Simulation summary

When Sb substituting for Si at the coincidence interface of tetragonal MoSi2(110) with Si-terminated 3C-SiC(111) (one solute atom per 0.71 nm², matched at 4:9 surface cells, rotated by 0.1°, SiC strained by -2% and -2.3%) is calculated with RPBE (remark: the same calculation in r2SCAN missed its lab check; an idealized interface, with no sites tried inside the SiC), the Rice-Wang ΔW$_{sep}$ per solute, solute retained on the cleaved MoSi$_2$ surface (< 0 embrittling) is -1.44 eV.
We ran DFT (r2SCAN) on P at the metal/ceramic-type coincidence boundary joining Cu(111) to the Si-terminated (111) face of 3C-SiC (one solute atom per 0.72 nm², matched at 13:9 surface cells, rotated by 13.9°, SiC strained by -1.4% and -1.4%) (remark: this method missed its lab check; an idealized interface, with no sites tried inside the SiC; the conductor would break within itself first) and found that its Rice-Wang embrittlement energy per solute atom, signed negative for embrittlers and positive for cohesion enhancers, solute ending up on the Cu fracture surface is -0.06 eV and its change in work of separation per unit area (solute on the Cu fracture surface) is -0.01 J m⁻².
We ran DFT (PBEsol) on silver at the coincidence-lattice interface between the (001) faces of Cu and TiN (one solute atom per 0.83 nm², matched at 13:9 surface cells, rotated by 33.7°, TiN strained by 1.5% and 1.5%) (remark: the same calculation in r2SCAN missed its lab check; an idealized interface, with no sites tried inside the TiN) and found that its Rice-Wang ΔW$_{sep}$ per solute, solute retained on the cleaved TiN surface (< 0 embrittling) is 1.85 eV.
When Ti at the coincidence interface of Mo(110) with Ti-terminated TiN(111) (one solute atom per 0.98 nm², matched at 14:13 surface cells, rotated by 0.8°, TiN strained by 0.2% and -2.7%) is calculated with DFT (PBEsol) (remark: the same calculation in r2SCAN missed its lab check; an idealized interface, with no sites tried inside the TiN), the Rice-Wang ΔW$_{sep}$ per solute, solute retained on the cleaved TiN surface (< 0 embrittling) is 1.65 eV.
When phosphorus at the coincidence-lattice interface of copper (111) with the (0001) face of β-phase Si$_3$N$_4$ (one solute atom per 0.50 nm², matched at 9:1 surface cells, rotated by 0°, Si3N4 strained by -0.3% and -0.3%) is calculated with DFT (PBEsol) (remark: the same calculation in r2SCAN missed its lab check; an idealized interface, with no sites tried inside the Si3N4; the conductor would break within itself first; the fracture surfaces are metastable), the Rice-Wang embrittlement energy per solute atom, signed negative for embrittlers and positive for cohesion enhancers, solute ending up on the Cu fracture surface is -0.74 eV.
When In at the coincidence interface of Mo(110) with Al-terminated α-Al2O3(0001) (one solute atom per 0.77 nm², matched at 11:4 surface cells, rotated by 7.1°, Al2O3 strained by 2.4% and -3.9%) is calculated with DFT (r2SCAN) (remark: this method missed its lab check; an idealized interface, with no sites tried inside the Al2O3; the cell's two interfaces act on each other across the thin layer), the Rice-Wang embrittlement energy per solute atom, signed negative for embrittlers and positive for cohesion enhancers, solute ending up on the Mo fracture surface is -1.59 eV and the change in work of separation per unit area (solute on the Mo fracture surface) is -0.33 J m⁻².
When Al at the coincidence interface of Rh(111) with N-terminated TiN(111) (one solute atom per 1.00 nm², matched at 16:13 surface cells, rotated by 13.9°, TiN strained by -0.4% and -0.4%) is calculated with DFT (r2SCAN) (remark: this method missed its lab check; an idealized interface, with no sites tried inside the TiN; the host has moments that may be an artifact), the Rice-Wang embrittlement energy per solute atom, signed negative for embrittlers and positive for cohesion enhancers, solute ending up on the Rh fracture surface is -0.08 eV and the change in work of separation per unit area (solute on the Rh fracture surface) is -0.01 J m⁻².
We ran RPBE on interfacial Zr in the Cu(111)/bcc-Ta(110) coincidence-lattice supercell (one solute atom per 0.78 nm², matched at 14:10 surface cells, rotated by 10.2°, Ta strained by 3.1% and -2.7%) (remark: the same calculation in r2SCAN missed its lab check; an idealized interface, with no sites tried inside the Ta; the conductor would break within itself first) and found that its Rice-Wang embrittlement energy per solute atom, signed negative for embrittlers and positive for cohesion enhancers, solute ending up on the Ta fracture surface is 0.81 eV.